Computed values

2H delafossite silver aluminium oxide was studied in RPA@r²SCAN, where its formation energy per atom equals -2.22 eV per atom.
Cd2 S2 Se3 Zn3 (R3m) was studied in SOGGA, where its formation energy per atom equals -0.59 eV per atom.
KInH2F4 (I422) was studied in PBEsol, where its formation energy per atom equals -1.97 eV per atom.
Within PBEsol, LiH3N3C3O3Cl (R3m) is found to have a formation energy per atom of -0.93 eV per atom.
Cl1 H2 I3 Lu2 (P3m1) was studied in LDA, where its formation energy per atom equals -1.58 eV per atom.
Within r²SCAN+SOC, Nb1 Pd1 Si1 (I4mm) is found to have a formation energy per atom of -0.41 eV per atom.
Within PBEsol, Al2 Ca1 Zn2 (P4/mmm) is found to have a formation energy per atom of -0.27 eV per atom.
Sn2Si2CGe3 (Pmm2) was studied in LDA, where its formation energy per atom equals 0.37 eV per atom.
B4AsP3 (Cm) was studied in PET-OMAD-S (machine-learned potential), where its formation energy per atom equals -0.31 eV per atom.
Within optB88-vdW, CaAg2Ge2 (I4/mmm) (remark: doubtful: it includes the strain energy of another functional's geometry) is found to have a formation energy per atom of -0.31 eV per atom.
Within BEEF-vdW, CdHfAs2 (R-3m) is found to have a formation energy per atom of -0.36 eV per atom.
Mo3 Pt1 Rh2 (P4/mmm) was studied in LDA (remark: doubtful: it includes the strain energy of another functional's geometry), where its formation energy per atom equals -0.23 eV per atom.
Al1 Cd1 Sb1 Se1 (R3m) was studied in SevenNet-l3i5 (machine-learned potential), where its formation energy per atom equals -0.44 eV per atom.
Within r²SCAN+rVV10, Ni1 S2 Se1 Sn1 (C2/m) is found to have a formation energy per atom of -0.39 eV per atom.
Bi2 Ca2 O7 (C2/m) was studied in r2SCAN, where its formation energy per atom equals -1.73 eV per atom.
Within BEEF-vdW, Pd3 Si2 Zr1 (P6/mmm) is found to have a formation energy per atom of -0.47 eV per atom.
Within BLYP, La2 Rh1 (Pnnm) is found to have a formation energy per atom of -0.71 eV per atom.
Within LAK, TaGeSi (P4/mmm) is found to have a formation energy per atom of -0.14 eV per atom.
Ag2 Mo2 Rh1 Ru3 (Amm2) was studied in r2SCAN, where its formation energy per atom equals 0.27 eV per atom.
KHBr2 (P63/mmc) was studied in PET-OMat-S+D3(BJ) (machine-learned potential), where its formation energy per atom equals -1.21 eV per atom.
Within r²SCAN+D3(BJ)-ATM, Ba1 S1 Se3 Sr3 (Pmmm) is found to have a formation energy per atom of -2.42 eV per atom.
Within SevenNet-l3i5 (machine-learned potential), K1 O5 P1 Zr1 (C2/c) is found to have a formation energy per atom of -2.67 eV per atom.
Ga5 P1 Sb4 (Cm) was studied in optB88-vdW (remark: doubtful: it includes the strain energy of another functional's geometry), where its formation energy per atom equals -0.17 eV per atom.
Ge5 Pb1 Si2 (P3m1) was studied in PET-OMat-S (machine-learned potential), where its formation energy per atom equals 0.14 eV per atom.